First-principles data

* tetragonal HgCd2ZnSe4 (I-42m): r2SCAN+rVV10 elastic shear modulus 17 GPa, Young's modulus 46 GPa